Computed values

[ωB97X-D3(BJ)] gaseous MoCl5(NH2), name: amidopentachloromolybdenum: largest Cl-Mo-N angle = 162 degrees
[ωB97X-D3(BJ)] gaseous MoCl3(NH2)⁻, quartet, anion of: amidotrichloromolybdenum: largest Cl-Mo-N angle = 131 degrees
[ωB97X-D3(BJ)] gaseous MoCl4(NCMe)⁻, quartet, anion of: (acetonitrile)tetrachloromolybdenum: largest Cl-Mo-N angle = 170 degrees
[ωB97X-D3(BJ)] gaseous MoO2Cl2(NHMe2)⁻, doublet, anion of: dichloro(dimethylamine)dioxomolybdenum: largest Cl-Mo-N angle = 175 degrees, smallest Cl-Mo-O angle = 98 degrees, largest Cl-Mo-O angle = 120 degrees, N-Mo-O angle = 84 degrees, O-Mo-O angle = 121 degrees